Calculated properties

- bare wurtzite ZnO(10-10), reaction ZnEt* → Zn* + Et* (further dissociation; following ZnEt2 → ZnEt* + Et*; the grafted Zn is bonded to one O of the surface), 1.34 nm² cell: r²SCAN+rVV10 length of the new C-Zn bond in the product 1.98 Å, length of the new Zn-O bond in the product 1.86 Å